Computed values

Formula	Space group	System	Functional	Remark	log10 of the vacancy-to-host-atom ratio at which half of the chlorine is trapped at 100 °C	log10 of the vacancy-to-host-atom ratio at which half of the chlorine is trapped at 400 °C	log10 of the vacancy-to-host-atom ratio at which half of the chlorine is trapped at 800 °C
orthorhombic titanium disilicide	Fddd, #70	Cl bound to the Ti vacancy	PBEsol on rescaled r²SCAN geometries	not checked against measurements	-41.8	-23.5	-15.0
cubic tantalum carbide	Fm-3m, #225	Cl bound to the Ta vacancy	r²SCAN+rVV10 on rescaled r²SCAN geometries	not checked against measurements; the small cell strains the interstitial, raising its energy	-62.3	-34.9	-22.1
NiSi	Pnma	Cl trapped at a vacancy of Si	PBEsol on rescaled r²SCAN geometries	not checked against measurements; the small cell strains the interstitial, raising its energy	-55.2	-30.6	-19.2
TiAl3	I4/mmm	Cl trapped at a vacancy of Al, the lowest of the inequivalent Al sites	RPBE on rescaled r²SCAN geometries	not checked against measurements	-61.6	-34.4	-21.8
cubic AlSc	Pm-3m, #221	Cl bound to the Al vacancy	PBEsol on rescaled r²SCAN geometries	not checked against measurements	-28.9	-16.4	-10.6
cubic AlOs	Pm-3m, #221	Cl bound to the Al vacancy	RPBE on rescaled r²SCAN geometries	not checked against measurements; the lone vacancy reconstructs, with one Os atom moved from its own site to a site of Al	-59.5	-33.3	-21.2
tetragonal copper dialuminide	I4/mcm, #140	Cl bound to the Cu vacancy	RPBE on rescaled r²SCAN geometries	not checked against measurements	-10.6	-6.6	-4.7